Computed values

Compound & Symmetry & Method & Remark & Result \\
\hline
rhombohedral Sn$_2$K$_2$O$_3$ & - & DFT-r2SCAN & - & elastic shear modulus 24 GPa; E 59 GPa \\
Hf$_2$CoOs intermetallic & Fm$\bar{3}$m & DFT-r2SCAN & - & formation energy from the elements -0.60 eV/atom \\
Sc$_2$MgSi$_2$ (scandium magnesium silicide) & P4/mbm & DFT-r2SCAN & - & D$_{calc}$ 3.04 g cm⁻³; energy relative to the most stable decomposition products -11 meV per atom; atomisation energy per atom 4.53 eV/atom; Fermi-level density of states 0.31 per eV per atom \\
SrGeO$_4$H$_2$ & Cc & DFT-HSE06 & - & computed E$_g$^dir 5.89 eV \\
Rb$_5$AuBi$_2$ intermetallic & C2/m & r2SCAN+rVV10 & - & volume per atom 44.9 Å3/atom \\
Pu$_3$Hf$_6$C$_5$ (plutonium hafnium carbide) & R$\bar{3}$m & DFT-PBE & - & magnetic moment per atom 0.00 μ_B/atom \\
Pt$_5$C$_2$O$_2$Cl$_{10}$ & P1 & r2SCAN+D4 & - & volume per atom 23.2 Å3/atom \\
Cs$_2$PdO$_2$ (cesium palladium oxide) & Immm & r2SCAN+rVV10 & - & bulk modulus K 62 GPa \\
KGdZr4S6 & P-3m1 & DFT-r2SCAN & - & highest magnetic moment on any atom 7.02 Bohr magnetons; spontaneous magnetization 0.00 T; magnitude of the spin polarization at the Fermi level 0.0 %; energy of the lowest non-ferromagnetic order relative to the ferromagnetic state -8 meV per magnetic atom \\
RbPdCrF6 & F-43m & DFT-r2SCAN & - & magnetic moment per atom 0.56 μ_B/atom \\
LaAuSn intermetallic & P6$_3$mc & the RPA on formation and cohesion (on PBEsol's orbitals) & from white Sn & formation energy E$_f$ at the RPA level -0.92 eV/atom \\
Ca$_3$Mn$_2$O$_5$ (calcium manganese oxide) & C2/m & r2SCAN+U & - & D$_{calc}$ 4.09 g cm⁻³; energy relative to the most stable decomposition products 21 meV per atom \\
KAuBr$_4$ (potassium gold bromide) & P2$_1$/c & r2SCAN+rVV10 & - & formation energy from the elements -0.83 eV/atom \\
LaAcCl6 & P21/m & DFT-HSE06 & - & computed band gap E$_g$ 5.98 eV \\
ScPd$_2$Au intermetallic & Pmmn & DFT-r2SCAN & - & formation energy from the elements -0.81 eV/atom \\
cobalt phosphoselenide (CoPSe) & Fdd2 & DFT-PBEsol & - & magnetic moment per atom 0.00 μ_B/atom \\